Calculated properties

Task: estimate the optB88-vdW result for monoclinic barium strontium cadmium telluride (BaSr2CdTe4) (P2/m, #10).
Answer: mean electron effective mass 0.12 m_e

Q: What does PBEsol+DMFT give for tetragonal Mn-Co-Ga compound MnCo2Ga3 (P4/mmm, #123) (cell parameters taken from MnCo2Al3)?
A: The calculated band gap is 0.0 eV.

Q: What does DFT (PBEsol) give for InGa4P4Sb (R3m) (on the lattice of InAl4P4Sb)?
A: The calculated band gap is 0.0 eV.

Q: What does HSE06 hybrid DFT give for tetragonal platinum silver phosphide (Pt5AgP) (P4/mmm, #123) (remark: doubtful: it includes the strain energy of another functional's geometry)?
A: The formation energy is -0.3 eV/atom.